Computed values

[HSE06 on r2SCAN geometries] low-density a-InGaZnO4 model with ρ = 5.24 g·cm⁻³, Zn atom (bonded to 4 O at 1.85 to 2.10 Å), no defects, quench #4 (remark: such values missed their lab check; a learned potential made the glass): electric quadrupole interaction constant C_Q(⁶⁷Zn) = 29.2 MHz